Compound & Space group & System & Method & Result \\
\hline
HfNb3Si2C6 & P3m1 & - & r2SCAN & DOS near EF (about ±0.4 eV) 0.253 states/eV per atom \\
titanium tin nitride (Ti5SnN6) & C2/m & - & r2SCAN & DOS near EF (about ±0.4 eV) 0.453 states/eV per atom \\
ordered Ta2.5Nb2.5Si3 & I-4 & - & LDA & DOS near EF (about ±0.4 eV) 0.402 states/eV per atom \\
SnSi7C4Ge4 & P3m1 & -1.6% biaxial strain in the (0001) plane & PBEsol & DOS near EF (about ±0.4 eV) 0.184 states/eV per atom; strain energy Es 4.342 meV/atom; mean in-plane stress (negative in compression) -2.506 GPa \\